DFT results

According to PBEsol, Si at the [1$\bar{2}$10](10$\bar{1}$2) STGB in hcp Ru (tilt axis [1$\bar{2}$10], boundary plane (10$\bar{1}$2)) (area per solute atom of 0.69 nm²) (remark: the same calculation in r2SCAN missed its lab check) has an impurity segregation energy from substitutional solution in bulk ruthenium, energetically most favourable site (negative if bound) of -1.08 eV.